Computed values

At the PBEsol on r2SCAN geometries level, Rh_i migration in VN (vanadium nitride) in P-6m2 (remark: not checked against measurements) shows a migration barrier (in all three dimensions) of 0.93 eV and a solution energy at the highest saddle (against bulk Rh) of 13.41 eV.
At the r2SCAN+rVV10 level, the reaction SiHCl3(g) → SiCl3* + H* (dissociative adsorption) at facing atoms of two dimer rows (bare Si and bare Si) on (001)-oriented silicon with a clean 2×1 surface (2.36 nm² cell) (remark: a bare dimer is flat rather than buckled in some state) shows a zero-point correction to the activation barrier (from the adsorbed state) of -0.06 eV, a zero-point correction to the transition-state energy (relative to the separated reactants) of -0.05 eV, a zero-point correction to the adsorption energy before reaction of 0.00 eV and a zero-point correction to the reaction energy (from the separated reactants to the product) of 0.02 eV.
According to DD-PBE0 on HSE06 geometries, F on O's site next to N on O's site in ZrSiO4 in I41/amd (charge +1, spin 1/2, about Cs symmetry, nucleus: Si with 3 O at 1.62 to 1.63 Å and 1 N at 1.74 Å, 1.74 Å from the atom with the most spin) (remark: the isotropic part lacks core polarization) has an isotropic ²⁹Si hyperfine coupling a of 33.7 MHz and an axial ²⁹Si hyperfine coupling b (A∥ = a + 2b) of 1.01 MHz.
At the PBEsol level, rutile TiO2 with 1 Y for Ti and 1 P for Ti in 16 formula units (lowest arrangement found, stress-free, space group P1, the ideal rutile cell's axes a ≤ b, single domain at 0 K and fixed strain) (remark: the same calculation in r2SCAN+rVV10 missed its lab check; the rutile cell can't hold a distortion that may lower it; the cell is polar, so this may be a frozen ferroelectric's response; undoped rutile TiO2 comes out much too soft) shows a mean static permittivity of 205, a static permittivity along a of 155, a static permittivity along b of 179 and a static permittivity along c of 282.
According to PBEsol, the solute Sn on the (111) surface of Co in Fm-3m (unreconstructed, with the B step (close-packed, with a triangular microfacet), on the vicinal (332) surface with terraces 11.3 Å wide, one Sn per 7.3 Å of step, with Sn in place of a top-layer Co atom in the terrace's middle) (remark: converged only to about 0.04 eV) has a change in the work function from the clean surface's of -0.14 eV.
At the HSE06 level, a P_Si substituent at a Si dangling-bond site with three N back-bonds near the Si3N4/polar-GaN interfaces (5.1 Å into the amorphous Si3N4 from interface 2, the N face, (000-1), of GaN against Si3N4) (remark: one site in one model; not checked against measurements) shows a passivation reaction energy (negative if exothermic) exchanging atoms with black P and Si (Fermi level at mid-gap of GaN) of -0.22 eV.
At the LDA on r2SCAN+rVV10 geometries level, (001)-oriented tetragonal P4mm BaTiO3 sandwiched between SrO-terminated SrRuO3(001) (bottom) and Pd(001) (top), with the electrodes shorted (17 cation planes thick, ending in TiO2, cubic perovskite SrRuO3 and fcc Pd strained to fit the film, abrupt single-domain model, polarized away from the top interface, reached by spontaneous reversal from the opposite polarity) (remark: not checked against measurements; sensitive to spin; a band edge is near the Fermi level in r2SCAN+rVV10, so carriers may spill into the film) shows an out-of-plane electric field in the film (negative if it opposes the polarization) of -1.1 MV/cm.
According to RPBE, interphase-boundary diffusion of Ta along coincidence-matched Cu(111)/β-Si3N4(0001) (matched at 9:1 surface cells, rotated by 0°, Si3N4 strained by -0.3% and -0.3%) (remark: the same calculation in r2SCAN missed its lab check; an idealized interface) has a migration barrier of the pair of substitutional Ta and a vacancy on Cu sites (along [-101]) of 1.09 eV, a migration barrier of the pair of substitutional Ta and a vacancy on Cu sites (along [1-21]) of 1.09 eV, a migration barrier of the Ta interstitial or interstitialcy (along [-101]) of 1.36 eV and a migration barrier of the Ta interstitial or interstitialcy (along [1-21]) of 1.36 eV.